intermediate complex in the ligand exchange TaCl₅ + In(CH₃)₃ → Ta(CH₃)Cl₄ + In(CH₃)₂Cl in the gas phase, singlet state, off-pathway, with both old and new bonds present; ωB97X-D3(BJ); entropy relative to the separated reactants at 298 K and 1 bar: -192.8 J/(mol K); Hirshfeld fragment charge (first reactant): -0.14 e
the reactant complex of the gas-phase reaction Hf(CH3O)3Cp + SiH(OSiH3)3 → HfH(CH3O)2Cp + Si(OCH3)(OSiH3)3, singlet; second reactant: a molecular model of a hydride; surface modeled: silica; ωB97X-D3(BJ); entropy relative to the separated reactants at 298 K and 1 bar: -239.0 J/(mol K); hafnium–oxygen interatomic distance for the additional bond joining the reactants: 2.27 angstrom; Mayer bond order for the additional inter-reactant Hf-O bond: 0.32; Hirshfeld fragment charge (first reactant): 0.20 e
product complex of the gas-phase protolysis Cu(hfac)(vtms) + HI → Cu(vtms)I + Hhfac, singlet; Hhfac: hexafluoroacetylacetone (enol), hfac: hexafluoroacetylacetonate, vtms: vinyltrimethylsilane, SiC5H12; ωB97X-D3(BJ); entropy relative to the separated reactants at 298 K and 1 bar: -141.3 J/(mol K); Hirshfeld fragment charge (first reactant): 0.24 e
the reactant complex of the gas-phase silylation WH2Cp2 + Si2Cl6 → WH(SiCl3)Cp2 + SiHCl3, singlet; ωB97X-D3(BJ); entropy relative to the separated reactants at 298 K and 1 bar: -175.0 J/(mol K); Hirshfeld fragment charge (first reactant): -0.03 e
reactant complex (RC) for Ti(CH₃)Cl₃ + CH₃CH(CH₃)OH → Ti(CH₃CH(CH₃)O)Cl₃ + CH₄ (protolysis, gas phase), singlet state; ωB97X-D3(BJ); entropy relative to the separated reactants at 298 K and 1 bar: -168.7 J/(mol K); Hirshfeld fragment charge (first reactant): -0.24 e
prereaction complex for gas-phase formation of TaBrF₄ and HBr from TaBr₂F₃ and HF by protonolysis, singlet state; ωB97X-D3(BJ); entropy relative to the separated reactants at 298 K and 1 bar: -128.7 J/(mol K); Hirshfeld fragment charge (first reactant): -0.15 e
reactant complex of the gas-phase protolysis TiCp(OH)2Cl + H2O → TiCp(OH)3 + HCl, singlet state; ωB97X-D3(BJ); entropy relative to the separated reactants at 298 K and 1 bar: -139.5 J/(mol K); Hirshfeld fragment charge (first reactant): -0.04 e
intermediate of the gas-phase oxidative addition TaHCp2 + GeH4 → TaH2(GeH3)Cp2, spin triplet, original bonds retained alongside the new ones; ωB97X-D3(BJ); entropy relative to the separated reactants at 298 K and 1 bar: -136.2 J/(mol K); Hirshfeld fragment charge (first reactant): 0.13 e; excess of spin-up over spin-down electrons on the first reactant's atoms: 1.60
InH₃···BH₂CH₃ product complex formed by gas-phase ligand exchange between InH₂(CH₃) and BH₃, singlet state; ωB97X-D3(BJ); entropy relative to the separated reactants at 298 K and 1 bar: -155.8 J/(mol K); indium–boron interatomic distance for the additional bond joining the reactants: 2.39 angstrom; Mayer bond order for the additional inter-reactant In-B bond: 0.34; indium–hydrogen interatomic distance for the additional bond joining the reactants: 1.95 angstrom; Mayer bond order for the additional inter-reactant In-H bond: 0.35; hydrogen–boron interatomic distance for the additional bond joining the reactants: 1.31 angstrom
prereaction complex for gas-phase formation of Ta(CH₃O)₄F and HF from Ta(CH₃O)₃F₂ and CH₃OH by protonolysis, singlet state; ωB97X-D3(BJ); entropy relative to the separated reactants at 298 K and 1 bar: -166.4 J/(mol K); Hirshfeld fragment charge (first reactant): -0.21 e
gas-phase pre-insertion complex of TiI₄ and GeH₂ leading to Ti(GeH₂I)I₃, singlet state; ωB97X-D3(BJ); entropy relative to the separated reactants at 298 K and 1 bar: -137.8 J/(mol K); titanium–hydrogen interatomic distance for the additional bond joining the reactants: 1.89 angstrom; Mayer bond order for the additional inter-reactant Ti-H bond: 0.38; Hirshfeld fragment charge (first reactant): 0.04 e
prereaction complex for gas-phase formation of Ti(CH₃O)₂Cl₂ and HCl from Ti(CH₃O)Cl₃ and CH₃OH by protonolysis, singlet state; ωB97X-D3(BJ); entropy relative to the separated reactants at 298 K and 1 bar: -161.7 J/(mol K); Hirshfeld fragment charge (first reactant): -0.20 e